Computed values

formula	system	functional	remark	initial-state In 1s binding energy relative to the average for indium in the defect-free film [eV]	ΔE<sub>B</sub>(In 1s, initial state) with respect to the same site in the defect-free cell [eV]
amorphous In-Ga-Zn oxide (In:Ga:Zn = 1:4:1)	In atom (bonded to 5 O; 2.69 Å from the defect) at an O vacancy holding two H (charge +2; as one H on metal and a hydroxyl; the missing O was bonded to 3 Ga; nearest metals Ga at 1.8 Å, Ga at 2.4 Å, Ga at 2.8 Å, Ga at 2.9 Å and Ga at 3.1 Å)	DFT-r2SCAN	not checked against measurements; a learned potential made the glass; without the cell's charged background, about 0.2 eV higher per unit of positive charge; with the core hole its sign may differ	0.17	0.15
amorphous multicomponent oxide with In, Ga and Zn cations in a mole ratio of 10:1:1	In atom (bonded to 5 O; to 6 O without the defect; 2.46 Å from the defect) at interstitial H (charge -1; as H on metal; nearest metals In at 1.9 Å, In at 2.2 Å, In at 2.5 Å, In at 3.4 Å and In at 3.6 Å)	DFT-r2SCAN	not checked against measurements; a learned potential made the glass; usually not the lowest form at this charge; includes a lasting rearrangement of the glass; without the cell's charged background, about 0.2 eV higher per unit of positive charge; with the core hole its sign may differ	0.05	0.48
amorphous InGaZnO4 (cooled at 270 K/ps)	In atom (bonded to 6 O; 3.80 Å from the defect) at an O vacancy (charge 0; the missing O was bonded to 1 In, 2 Ga and 1 Zn; nearest metals In at 1.2 Å, Ga at 1.7 Å, Ga at 2.3 Å, Zn at 2.6 Å and In at 3.6 Å)	DFT-r2SCAN	not checked against measurements; a learned potential made the glass; with the core hole its sign may differ	0.12	0.11
amorphous multicomponent oxide with In, Ga and Zn cations in a mole ratio of 3:1:2	In atom (bonded to 5 O; 2.17 Å from the defect) at an O vacancy (charge +2; the missing O was bonded to 2 In and 1 Ga; nearest metals In at 2.2 Å, In at 2.5 Å, Ga at 3.0 Å, Ga at 3.1 Å and In at 3.3 Å)	DFT-r2SCAN	not checked against measurements; a learned potential made the glass; includes a lasting rearrangement of the glass; without the cell's charged background, about 0.2 eV higher per unit of positive charge; with the core hole its sign may differ	0.44	0.01